{"compound": "orthorhombic Pd2GdSiGe", "space_group": "Cmcm, #63", "method": "SevenNet-0 (machine-learned potential)", "formation enthalpy [eV atom⁻¹]": -0.91}
{"compound": "monoclinic TiZrTe4", "space_group": "P2/m, #10", "system": "cobalt dopant on a titanium site, substitution level 1/4", "method": "DFT-LDA", "remark": "doubtful: it includes the strain energy of another functional's geometry", "ΔE_sub [eV]": 2.99}
{"compound": "tetragonal Al4Ag3MgCa2", "space_group": "P-4m2, #115", "system": "neutral missing silver atom (5-fold site), 30-site supercell, all Δμ = 0 relative to the elemental phases", "method": "PET-MAD-S 1.6 (machine-learned potential)", "E_f [eV]": 1.34}
{"compound": "Nb2AsP", "space_group": "Imm2", "system": "(010) surface, 5.1 Å film", "method": "rMS-RPBEl", "remark": "doubtful: it includes the strain energy of another functional's geometry", "surface formation energy [J m⁻²]": 2.41}
{"compound": "orthorhombic HC2N3", "space_group": "Cmc2_1, #36", "system": "(110) surface plane, thickness t = 11.6 Å", "method": "optB86b-vdW", "E_vac − E_CBM [eV]": 3.66}
{"compound": "monoclinic Cd2MgSe3", "space_group": "C2/m, #12", "system": "(110) surface plane, thickness t = 11.2 Å", "method": "SevenNet-0+D3(BJ) (machine-learned potential)", "surface formation energy [J m⁻²]": 0.62}
{"compound": "cubic Ir2Si", "space_group": "Fm-3m, #225", "method": "GGA-PBEsol", "elastic stiffness c44 [GPa]": 43.24, "isotropic Poisson ratio (VRH)": 0.379, "longitudinal acoustic velocity (polycrystalline average) [km/s]": 4.886, "polycrystalline shear wave velocity [km/s]": 2.156, "Debye temperature from elastic constants [K]": 296.5}
{"compound": "rhombohedral HgMgO2", "space_group": "R-3m, #166", "system": "copper dopant on a magnesium site, substitution level 1/13", "method": "optPBE-vdW", "remark": "doubtful: it includes the strain energy of another functional's geometry", "ΔE_sub [eV]": 5.27}
{"compound": "orthorhombic FeZrH", "space_group": "Pmma, #51", "method": "r²SCAN", "net spin moment [Bohr magnetons per atom]": 0.36}
{"compound": "C15 V2Ta", "system": "niobium dopant on a vanadium site, substitution level 1/16", "method": "HSE", "ΔE_sub [eV]": 0.30}
{"compound": "La2ZnGa2", "space_group": "C2/m", "method": "HSE", "theoretical bandgap energy [eV]": 0.00}
{"compound": "Sr2PdNi3Ge4", "space_group": "C222", "system": "Al substituting for Ge (site 1 of 3), 1 in 12", "method": "PET-MAD-S 1.6 (machine-learned potential)", "ΔE_sub [eV]": 0.09}
{"compound": "tetragonal Co2Sr3O4Cl2", "space_group": "I4/mmm, #139", "system": "(101) surface plane, thickness t = 3.8 Å", "method": "DFT-LDA", "remark": "doubtful: it includes the strain energy of another functional's geometry", "surface formation energy [J m⁻²]": 1.18}
{"compound": "YS2", "space_group": "P21/c", "method": "r²SCAN", "polycrystalline shear wave velocity [km/s]": 3.367, "Debye temperature from elastic constants [K]": 409.4}
{"compound": "tetragonal InCuTiMg", "space_group": "P4mm, #99", "system": "(110) surface plane, thickness t = 6.4 Å", "method": "r2SCAN+rVV10", "surface formation energy [J m⁻²]": 1.35}
{"compound": "Mn2Pd3Au6", "space_group": "C2/m", "system": "(100) surface, 8.6 Å film", "method": "WC", "workfunction [eV]": 4.74}
{"compound": "monoclinic Pd2Pt3Ba8", "space_group": "C2/m, #12", "system": "(110) surface plane, thickness t = 22.9 Å", "method": "r2SCAN+rVV10+SOC", "remark": "doubtful: it includes the strain energy of another functional's geometry", "surface formation energy [J m⁻²]": 0.54}
{"compound": "MnPt3O8", "system": "sheet", "method": "GGA-PBEsol", "largest local spin magnetic moment μ_spin [Bohr magnetons]": 2.612}
{"compound": "monoclinic Zn2Cu7Y3", "space_group": "C2/m, #12", "system": "zirconium dopant on an yttrium site (16-fold site), substitution level 1/9", "method": "HSE", "electronic density of states near the Fermi level (within about 0.4 eV) [states/eV per atom]": 0.466}
{"compound": "monoclinic uranyl metaborate", "space_group": "C2/c, #15", "system": "2D sheet, 1L nanosheet", "method": "MACE-MPA-0+D3(BJ) (machine-learned potential)", "energy of cleavage [J m⁻²]": 0.37}
{"compound": "tetragonal AlGaIn2N4", "space_group": "P-42m, #111", "system": "neutral aluminum-on-indium antisite defect, 32-site supercell, all Δμ = 0 relative to the elemental phases", "method": "SOGGA", "E_f [eV]": -2.70}
{"compound": "Pt3Cu16Au2Zn3", "space_group": "P1", "system": "middle pair", "method": "HSE", "electronic density of states near the Fermi level (within about 0.4 eV) [states/eV per atom]": 0.258}
{"compound": "Ti2CuAl4", "space_group": "R3m", "system": "(11-20) surface, 7.0 Å film", "method": "GGA-PBEsol", "electronic density of states near the Fermi level (within about 0.2 eV) [states/eV per atom]": 0.835}
{"compound": "monoclinic AlBi2ScO6", "space_group": "P2_1/c, #14", "system": "cadmium dopant on a bismuth site, substitution level 1/8", "method": "r²SCAN", "lattice parameter a [Å]": 5.422, "lattice constant b [Å]": 5.596, "c-axis length [Å]": 9.470, "doped-site bond distance d_avg, averaged over the 8 nearest neighbours [Å]": 2.557, "relative variation of the volume per atom [%]": -1.065}
{"compound": "orthorhombic Pd3Tl2Se4", "space_group": "Fmmm, #69", "system": "(110) surface plane, thickness t = 10.8 Å", "method": "HSEsol", "E_vac − E_CBM [eV]": 4.68}
{"compound": "monoclinic RuCa2LiO6", "space_group": "P2_1/c, #14", "system": "neutral missing lithium atom, 40-site supercell, all Δμ = 0 relative to the elemental phases", "method": "r²SCAN", "E_f [eV]": 4.75}
{"compound": "PdLaSb2", "system": "slab model of the (100) surface, ≈9 Å thick, Sb → As substitution at the outermost Sb sites", "method": "GGA-PBEsol", "workfunction [eV]": 3.70}
{"compound": "Ga6Se5S", "space_group": "Cm", "system": "sheet, 1 layer", "method": "r2SCAN+D3(BJ)", "effective mass of electrons [m₀]": 0.22}
{"compound": "cubic copper(I) tetracyanoborate", "space_group": "P-43m, #215", "method": "evGW0@r2SCAN", "theoretical widest DOS gap near the Fermi level EF [eV]": 5.608, "theoretical E_gap (HOMO-LUMO) [eV]": 5.608}
{"compound": "orthorhombic dicobalt nitride", "space_group": "Pnnm, #58", "system": "(100) surface plane, thickness t = 8.4 Å", "method": "GGA-PBEsol", "mean nearest-neighbor separation [Å]": 1.840, "slab thickness between the outermost nuclei [Å]": 7.385, "minimum interatomic distance [Å]": 1.774}
{"compound": "monoclinic Pb2Mg2S3Se", "space_group": "Pm, #6", "system": "antimony dopant on a sulfur site (site 3 of 3), substitution level 1/12", "method": "WC", "remark": "doubtful: it includes the strain energy of another functional's geometry", "ΔE_sub [eV]": 2.85}
{"compound": "orthorhombic Al2Ti", "space_group": "Pmmn, #59", "system": "(010) surface plane, thickness t = 5.6 Å", "method": "DFT-LDA", "electronic density of states near the Fermi level (within about 0.2 eV) [states/eV per atom]": 0.975}